DFT results

| Crystal | Space group | Theory | Bulk modulus B$_0$ [GPa] |
|---|---|---|---|
| CoGa$_2$ | P4/mmm, No. 123 | PET-OMat-S (machine-learned potential) | 113 |